ωB97X-D3(BJ) gives the gas-phase conversion of Rh(CH2CHCH2)3 to Rh(CH2CHCH2)2Cl via protonolysis by HCl with release of CH3CHCH2 a Rh–C bond distance (reacting bond, first reactant) of 2.13 Å, a Mayer bond order of the reacting Rh-C bond in the first reactant of 1.77, a Hirshfeld atomic charge on rhodium in reactant 1 of 0.39 e, a H–Cl bond length (reacting bond, second reactant) of 1.28 Å and a Mayer bond order of the reacting H-Cl bond in the second reactant of 0.99.

ωB97X-D3(BJ) gives the vapor-phase ligand metathesis of Rh(CH2CHCH2)3 with Al(CH3)3 giving Rh(CH2CHCH2)2(CH3) and Al(CH2CHCH2)(CH3)2 a distance between the newly bonded Rh and C atoms in the first product of 2.03 Å, a Rh-C Mayer BO (bond formed, product 1) of 0.98, a q_Hirshfeld(Rh) in product 1 of 0.36 e, a r(Al–C) for the bond formed in the second product of 2.00 Å, a Mayer bond order (MBO) of the newly formed Al–C bond in the second product of 1.48 and a Hirshfeld charge of the aluminum atom in the second product of 0.49 e.

ωB97X-D3(BJ) gives the gas-phase ligand exchange Rh(CH2CHCH2)(CO)2 + Al(CH3)3 → Rh(CH3)(CO)2 + Al(CH2CHCH2)(CH3)2 a distance between the newly bonded Rh and C atoms in the first product of 2.04 Å, a Rh-C Mayer BO (bond formed, product 1) of 0.86, a q_Hirshfeld(Rh) in product 1 of 0.23 e, a r(Al–C) for the bond formed in the second product of 2.00 Å, a Mayer bond order (MBO) of the newly formed Al–C bond in the second product of 1.48 and a Hirshfeld charge of the aluminum atom in the second product of 0.49 e.

ωB97X-D3(BJ) predicts that the vapor-phase ligand metathesis of Rh(CH2CHCH2)(CO)2 with BH3 giving RhH(CO)2 and BH2CH2CHCH2 has a Rh–C bond distance (reacting bond, first reactant) of 2.17 Å, a Mayer bond order of the reacting Rh-C bond in the first reactant of 1.51, a Hirshfeld atomic charge on rhodium in reactant 1 of 0.16 e, a B–H bond length (reacting bond, second reactant) of 1.20 Å, a Mayer bond order of the reacting B-H bond in the second reactant of 0.98 and a net atomic charge of B in the second reactant from Hirshfeld analysis of 0.18 e.

ωB97X-D3(BJ) gives the gas-phase silylation Rh(EtCp)(CO)2 + SiH4 → Rh(SiH3)(CO)2 + EtCpH (EtCpH: 1-ethylcyclopentadiene) a Rh–C bond distance (reacting bond, first reactant) of 2.22 Å, a Mayer bond order of the reacting Rh-C bond in the first reactant of 1.67, a Hirshfeld atomic charge on rhodium in reactant 1 of 0.21 e, a H–Si bond length (reacting bond, second reactant) of 1.48 Å and a Mayer bond order of the reacting H-Si bond in the second reactant of 0.96.

ωB97X-D3(BJ) gives the transition state of the gas-phase protolysis Rh(EtCp)(CO)2 + HI → RhI(CO)2 + EtCpH (singlet path; EtCpH: 1-ethylcyclopentadiene) a bond-breaking Rh···C distance of 2.22 Å, a Rh-C Mayer bond order (breaking bond) of 1.65, a bond-breaking H···I distance of 2.02 Å, a H-I Mayer bond order (breaking bond) of 0.49, a distance between the Rh and I atoms of the bond being made of 3.68 Å and a MBO(Rh···I) for the bond being formed of 0.11.

ωB97X-D3(BJ) predicts that the gas-phase protolysis Rh(CH2CHCH2)3 + N2H4 → Rh(CH2CHCH2)2(NH2NH) + CH3CHCH2 has a Rh–C bond distance (reacting bond, first reactant) of 2.13 Å, a Mayer bond order of the reacting Rh-C bond in the first reactant of 1.77, a Hirshfeld atomic charge on rhodium in reactant 1 of 0.39 e, a H–N bond length (reacting bond, second reactant) of 1.02 Å and a Mayer bond order of the reacting H-N bond in the second reactant of 0.99.

ωB97X-D3(BJ) predicts that the transition state of the gas-phase protolysis Rh(C2H4)2Cp + HCl → Rh(C2H4)2Cl + CpH (singlet path) has a bond-breaking Rh···C distance of 2.22 Å, a Rh-C Mayer bond order (breaking bond) of 1.83, a bond-breaking H···Cl distance of 1.85 Å, a H-Cl Mayer bond order (breaking bond) of 0.33, a distance between the Rh and Cl atoms of the bond being made of 3.35 Å and a MBO(Rh···Cl) for the bond being formed of 0.19.

ωB97X-D3(BJ) predicts that the product complex of the gas-phase ligand exchange Rh(cod)Cp + AlH3 → RhH(cod) + AlH2Cp (singlet; cod: 1,5-cyclooctadiene) has a distance between the Rh and C atoms whose bond is broken in the reaction of 3.49 Å, a Mayer bond order for the rhodium–carbon bond that undergoes cleavage in the reaction of 0.02, a distance between the Al and H atoms whose bond is broken in the reaction of 1.82 Å, a Mayer bond order for the aluminum–hydrogen bond that undergoes cleavage in the reaction of 0.45, a Rh-H internuclear distance for the bond formed in going from reactants to products of 1.67 Å and a MBO of the Rh–H bond that forms in the reaction of 0.51.

ωB97X-D3(BJ) gives the vapor-phase ligand metathesis of Rh(CH2CHCH2)(CO)2 with SiH2Cl2 giving RhCl(CO)2 and SiH2ClCH2CHCH2 a Rh–C bond distance (reacting bond, first reactant) of 2.17 Å, a Mayer bond order of the reacting Rh-C bond in the first reactant of 1.51, a Hirshfeld atomic charge on rhodium in reactant 1 of 0.16 e, a Si–Cl bond length (reacting bond, second reactant) of 2.04 Å, a Mayer bond order of the reacting Si-Cl bond in the second reactant of 1.18 and a net atomic charge of Si in the second reactant from Hirshfeld analysis of 0.35 e.

ωB97X-D3(BJ) gives the transition state of the gas-phase ligand exchange Rh(MeCp)(chd) + AlH3 → RhH(chd) + AlH2(MeCp) (singlet path, step 1 of 2; chd: 1,3-cyclohexadiene) a distance between the Rh and C atoms whose bond is broken in the reaction of 2.18 Å, a Mayer bond order for the rhodium–carbon bond that undergoes cleavage in the reaction of 1.32, a distance between the Al and H atoms whose bond is broken in the reaction of 1.60 Å, a Mayer bond order for the aluminum–hydrogen bond that undergoes cleavage in the reaction of 0.79, a Rh-H internuclear distance for the bond formed in going from reactants to products of 2.29 Å and a MBO of the Rh–H bond that forms in the reaction of 0.15.

ωB97X-D3(BJ) predicts that the transition state of the gas-phase ligand exchange Rh(CH2CHCH2)(CO)2 + SiH2Cl2 → RhCl(CO)2 + SiH2ClCH2CHCH2 (singlet path, step 1 of 2) has a distance between the Rh and C atoms whose bond is broken in the reaction of 2.12 Å, a Mayer bond order for the rhodium–carbon bond that undergoes cleavage in the reaction of 1.96, a distance between the Si and Cl atoms whose bond is broken in the reaction of 2.18 Å, a Mayer bond order for the silicon–chlorine bond that undergoes cleavage in the reaction of 0.83, a Rh-Cl internuclear distance for the bond formed in going from reactants to products of 2.45 Å and a MBO of the Rh–Cl bond that forms in the reaction of 0.47.

ωB97X-D3(BJ) predicts that the transition state of the gas-phase silylation Rh(EtCp)(chd) + SiH4 → Rh(SiH3)(chd) + EtCpH (singlet path, step 1 of 2; EtCpH: 1-ethylcyclopentadiene, chd: 1,3-cyclohexadiene) has a distance between the Rh and C atoms whose bond is broken in the reaction of 2.14 Å, a Mayer bond order for the rhodium–carbon bond that undergoes cleavage in the reaction of 0.83, a distance between the H and Si atoms whose bond is broken in the reaction of 1.60 Å, a Mayer bond order for the hydrogen–silicon bond that undergoes cleavage in the reaction of 0.67, a Rh-Si internuclear distance for the bond formed in going from reactants to products of 2.41 Å and a MBO of the Rh–Si bond that forms in the reaction of 0.46.